First-principles data

compound & symmetry & theory & result \\
\hline
monoclinic Ba$_6$Te$_3$SeI$_2$ & C2/m & r2SCAN+rVV10 & density of states at the Fermi level with spin-orbit coupling 0.35 per eV per atom \\
cubic Ba$_2$LuAuO$_6$ & Fm-3m & r2SCAN shifted to the HSE06 gap & RI (long-wavelength limit) 2.33; ε$_{inf}$ 5.42; index of refraction at 589 nm 2.47; Abbe number (ν$_d$) 11; optical absorption edge at 1 μm⁻¹ (direct transitions only) 3.29 eV; calculated onset–gap separation (E$_{onset}$ − E$_{gap}$) 0.16 eV \\
tetragonal Y$_2$Pt$_3$GaGe$_4$ & P-4m2 & r²SCAN & principal component of the electric field gradient at the yttrium site 5.01 ×10²¹ V/m²; asymmetry parameter of the electric field gradient at Y 0.04; principal component of the electric field gradient at the gallium site -5.01 ×10²¹ V/m²; asymmetry parameter of the electric field gradient at Ga 0.00; Ga NQCC (absolute value) 20.7 MHz; highest pure quadrupole resonance frequency of gallium 10.4 MHz \\
orthorhombic SrLaGa & Cmcm & r²SCAN & elastic stiffness C44 13.7 GPa; elastic stiffness C55 21.4 GPa; elastic stiffness C66 17.4 GPa \\